r2SCAN with semicore states predicts that a Ga atom (bonded to 4 O at 1.83 to 1.87 Å) in InGaZnO4 in the amorphous phase (melt-quench model no. 7, without defects) (remark: such values missed their lab check; a learned potential made the glass) has a quadrupole coupling C_Q of ⁷¹Ga of -14.1 MHz.